First-principles data

r2SCAN with half a core hole run on amorphous In-Ga-Zn oxide (In:Ga:Zn = 1:3:2), O atom (of a hydroxyl; neighbours Zn at 2.03 Å (which has 4 O), In at 2.22 Å (5 O), Ga at 2.27 Å (5 O); H at 0.975 Å; 0.98 Å from the defect) at interstitial H (charge +1; as a hydroxyl; nearest metals Zn at 2.2 Å, Zn at 2.4 Å, In at 2.6 Å, Zn at 2.6 Å and Ga at 2.9 Å), 1 eV broadening, energy scale calibrated to ZnO's measured peak (remark: such values missed their lab check; a learned potential made the glass) finished: onset of the O K-edge absorption (where the cross-section reaches 0.25 Mb) = 533.47 eV, centroid of the O K-edge absorption (over 528 to 548 eV) = 540.13 eV, peak energy of the O K-edge absorption (1st of 3 peaks) = 534.9 eV, peak energy of the O K-edge absorption (2nd of 3 peaks) = 539.6 eV, peak energy of the O K-edge absorption (3rd of 3 peaks) = 546.8 eV
r2SCAN meta-GGA run on baddeleyite-type HfO₂, N-on-O substitution paired with a Sn-on-Hf substitution, minimum-energy configuration at every charge state (remark: the supercell may bias an open shell's anisotropy; not checked against measurements) finished: lowest principal value of the elastic dipole (positive if it expands the crystal) (charge +2, Fermi level at the valence band top) = -1.1 eV, middle principal value of the elastic dipole (positive if it expands the crystal) (charge +2, Fermi level at the valence band top) = 4.9 eV, highest principal value of the elastic dipole (positive if it expands the crystal) (charge +2, Fermi level at the valence band top) = 10.1 eV
HSE06-D3(BJ)//r2SCAN+rVV10 run on (111)-oriented silicon in which every top surface atom carries one H atom, etch step (*Si)GeCl3 + HF(g) + H2O(g) → *SiH + GeCl3F(g) + H2O(g) (HF breaking the last Ge-Si back bond, with H2O as the proton's relay), 1.15 nm² slab model (remark: r2SCAN+rVV10 missed its lab check on barriers) finished: activation barrier (from the adsorbed state) = 2.96 eV, transition-state energy (relative to the separated reactants) = 2.18 eV, reverse barrier (from the adsorbed products) = 2.12 eV
r2SCAN meta-GGA run on amorphous In-Ga-Zn oxide (In:Ga:Zn = 3:2:1), 11 non-hydroxyl O atoms (those within 4 Å of the defect) at interstitial H (charge -1; as a hydroxyl; nearest metals Ga at 2.4 Å, In at 2.5 Å, In at 2.8 Å, In at 3.0 Å and In at 3.6 Å) (remark: not checked against measurements; a learned potential made the glass; it may ionize in a larger cell; metals trap two of the electrons, and in HSE06 such forms are almost never as stable as charge +1; without the cell's charged background, about 0.2 eV higher per unit of positive charge) finished: mean initial-state O 1s binding-energy shift (relative to the same atoms without the defect) = -0.09 eV
r2SCAN meta-GGA run on NiSi₂ (Fm-3m), Os impurity, rich limits from the elemental reference phases or the onset of spontaneous vacancy formation, neglecting secondary compound phases (remark: this method missed its lab check) finished: equilibrium activation energy of diffusion by Ni vacancies, from its most stable site (Ni-rich) = 6.44 eV, equilibrium activation energy of diffusion by Ni vacancies, from its most stable site (Si-rich) = 6.11 eV
ωB97X-D3(BJ) run on product complex of the gas-phase ligand exchange Rh(C2H4)2(acac) + GeH4 → RhH(C2H4)2 + GeH3OC(CH3)(CHC(CH3)(O)), singlet; acac: acetylacetonate finished: Rh-O distance (bond that the reaction breaks) = 3.35 Å, Rh-O Mayer bond order (bond that the reaction breaks) = 0.02, Ge-H distance (bond that the reaction breaks) = 3.03 Å, Ge-H Mayer bond order (bond that the reaction breaks) = 0.00, Rh-H distance (bond that the reaction forms) = 1.49 Å, Rh-H Mayer bond order (bond that the reaction forms) = 0.95
r2SCAN meta-GGA run on P-doped Σ5 (310)[001] symmetric tilt grain boundary of bcc W, substitutional at the most compressed W site, one solute per 0.79 nm² (remark: this method missed its lab check) finished: segregation energy from a substitutional site in bulk W (negative if bound) = -0.25 eV
HSE06 hybrid DFT run on alpha-quartz SiO₂, Hf-on-Si substitution paired with a Zr-on-Si substitution, charge -1, spin 1/2, about C1 symmetry, nucleus: O with 2 Si at 1.61 to 1.62 Å, 3.58 Å from the atom with the most spin (remark: a lower, rearranged state exists) finished: isotropic ¹⁷O hyperfine coupling a = -14.1 MHz, axial ¹⁷O hyperfine coupling b (A∥ = a + 2b) = -1.07 MHz, quadrupole coupling eQVzz/h of ¹⁷O = -5.27 MHz, field-gradient asymmetry η = 0.25, net spin on the atom (in its Voronoi cell) = 0.028 electrons, net s spin on the atom (in its PAW sphere) = 0.002 electrons
r2SCAN+rVV10 on rev-vdW-DF2 geometries run on unpassivated (010) face of β-Ga₂O₃, ordered monolayer of the phosphonic acid C10H6F17O3P (R-PO(OH)2 → RPO3H* + H*, R = 1H,1H,2H,2H-perfluorodecyl, H* on a surface anion), coverage 1.46 molecules nm⁻², 1 per surface cell (remark: not checked against measurements; the uncoated surface has a lower, rebuilt form; protons moved, so the layer isn't quite the equation's product) finished: reaction energy per molecule (from the uncoated surface and the gas, negative if favourable) = -5.48 eV
B3LYP-D4/C-PCM run on aqueous cleavage of the Si-O bond of Si(OH)3-OH by water (helped by NH4⁺), associative pathway, 3 additional explicit waters, etchant concentration 1 mol/L (remark: this method missed its lab check) finished: Gibbs energy rise at 25 °C (between the two points that set ωB97M-V's barrier) = 91.3 kJ/mol
HSE06 ΔSCF on r2SCAN geometries run on amorphous In-Ga-O with In:Ga = 1:2, In atom (with a share of the trapped electrons; neighbours O at 2.13, 2.24, 2.25 and 2.31 Å; nearest metal Ga at 2.78 Å; 2.2 Å from the defect) at an O vacancy (charge 0; the missing O was bonded to 3 Ga; nearest metals Ga at 1.5 Å, In at 2.2 Å, Ga at 2.8 Å, Ga at 2.9 Å and Ga at 3.4 Å) (remark: not checked against measurements; a learned potential made the glass) finished: core-level In 3d binding-energy shift (relative to its element's mean in the defect-free film) = -0.58 eV
r2SCAN with semicore states run on amorphous InGaZnO_x (In/Ga/Zn molar ratio 2/1/1), In atom (bonded to 6 O at 2.05 to 2.53 Å), undefected host, quenched structure no. 8 (remark: such values missed their lab check, which had only other elements; a learned potential made the glass) finished: quadrupole coupling C_Q of ¹¹⁵In = 396 MHz
HISS run on interstitial hydrogen close to the interface between HfO₂ and GaN(0001), 1.2 Å into the GaN from interface 1, the Ga face, (0001), of GaN against HfO2, bonded to 1 N at charge +1, bonded to 1 Ga + 1 Hf at charge -1, Fermi level at the VBM of GaN, against H2 molecules (remark: one site in one model; not checked against measurements) finished: formation energy (charge +1) = -1.47 eV
harmonic transition-state theory on rev-vdW-DF2 run on dissociation of SiH₃N(CH₃)₂* into N(CH₃)₂* and SiH₃* on the Si-terminated Mo₃Si(110) slab precovered by CO at 3.0 per nm², lateral cell area: 1.35 nm² (remark: this method missed its lab check on clean surfaces' barriers; may be too fast, as any rise to the separated fragments isn't counted) finished: log10 of the forward rate constant in s⁻¹ (200 °C) = -2.8, log10 of the forward rate constant in s⁻¹ (300 °C) = 0.0, log10 of the forward rate constant in s⁻¹ (400 °C) = 2.0, log10 of the reaction probability per collision from the gas (300 °C, if the layer doesn't block it) = -0.1
RPBE + harmonic transition-state theory on rescaled r2SCAN geometries and vibrations run on CoSi (P2₁3), interstitial H diffusion, quantum tunnelling not included (remark: not checked against measurements; one hop wasn't confirmed by a DFT saddle, so a barrier may be higher) finished: log10 of the diffusivity in m²/s (100 °C) = -17.9, log10 of the diffusivity in m²/s (400 °C) = -12.5, log10 of the diffusivity in m²/s (800 °C) = -10.0, activation energy of diffusion (Arrhenius slope at 400 °C) = 0.90 eV, log10 of the diffusion prefactor D0 in m²/s (400 °C) = -5.8
r2SCAN meta-GGA run on SrTiO3 (Pm-3m), cleavage on the (111) plane, cubic perovskite structure, a cut that shares one atomic plane's atoms between the two sides, with O outermost on one side and Sr and O on the other (remark: in r2SCAN the structure is unstable, or nearly so, even before it's strained; this cut was chosen for its relaxed work, and a flat one may break fewer bonds) finished: density of broken bonds = 41.6 per nm²
rev-vdW-DF2 run on CH₃CH₂I(a) → CH₂CH₂I(a) + H(a) on the Ru(0001) surface with a preadsorbed chlorine density of 5.9 atoms/nm², lateral cell area: 1.02 nm² (remark: this method missed its lab check on clean surfaces' barriers; the barrier may be too high, as the path starts above the reactants' lowest state; any barrier to entering the layer is left out) finished: energy of the transition state relative to the gas-phase reactant = -0.05 eV
PBE0-D3(BJ)/SMD//B3LYP-D4 with 12 explicit outer waters run on complexation equilibrium [Ce(H₃SiO₄)(H₂O)₇]²⁺ + H₃SiO₄⁻ ⇌ [Ce(H₃SiO₄)₂(H₂O)₆]⁺ + H₂O in water, ligand, in any protonation state: silicate (remark: the same calculation in ωB97M-V/SMD missed its lab check; the method's mean absolute error on like measurements is 3.3 log units) finished: log10 of the binding constant at 25 °C = 2.9
ωB97M-V//ωB97X-D3(BJ) run on gaseous Co(CH3NC(CH3)NCH2)(Me-amd), Me-amd: N,N'-dimethylacetamidinate (remark: spin-contaminated) finished: ground-state spin multiplicity = 3
r2SCAN+rVV10 run on Pd_5 cluster on the clean ZrN(100) surface, energetically preferred 3D or upright adsorption geometry (remark: the program warned about an electronic state) finished: shortest Pd-Pd distance within the cluster = 2.67 Å, shortest distance to a surface N atom = 2.09 Å, net Bader charge on the cluster = -1.70 e, net Hirshfeld spin moment on the cluster = 0.0 μB, adhesion energy against the free cluster frozen in this shape (positive if bound) = 10.69 eV
r2SCAN meta-GGA run on ZnO, interstitial Pt diffusion, path: the lowest for long-range travel within one plane, charge +1 (remark: a rival form or path lies close; not checked against measurements) finished: migration volume (positive if pressure raises the barrier) = -0.8 Å³
PBEsol (partly with r2SCAN force constants) + T-matrix and Boltzmann transport run on m-ZrO₂, Si-on-Zr substitution, charge state 0, optimized geometry with off-center Si, directional average (remark: the same calculation in r2SCAN missed its lab check; the host's anharmonic force constants fit less well than usual) finished: lattice thermal conductivity at 300 K (1e17 defects/cm³) = 10.7 W/(m K), lattice thermal conductivity at 300 K (1e18 defects/cm³) = 10.7 W/(m K), lattice thermal conductivity at 300 K (1e19 defects/cm³) = 10.4 W/(m K), lattice thermal conductivity at 300 K (1e20 defects/cm³) = 8.37 W/(m K), lattice thermal conductivity at 300 K (1e21 defects/cm³) = 4.36 W/(m K)
r2SCAN+rVV10//rev-vdW-DF2 run on CH₂C(O)CHCCH* → CH₂CCHCCH* + O* on Al-precovered Al/Ir-terminated IrAl(110) (11.7 Al/nm²), lateral cell area: 1.02 nm² (remark: not checked against measurements; the surface itself rearranges; an adsorbed state may be short-lived) finished: reaction energy (each species adsorbed separately) = -0.76 eV
HSE06-D3(BJ)//r2SCAN+rVV10 with a ωB97M-V cluster correction run on Ge(110) with a full layer of F, one on each top Ge atom, etch step F(g) → F (on its neighbour Ge), with the surface's Ge-Ge parted (the first reaction of F• near the Ge-Ge chain bond of (*Ge)(*GeF)2GeF), A = 1.36 nm² per surface cell (remark: not checked against measurements) finished: reaction energy (from the separated reactants to the product) = -2.86 eV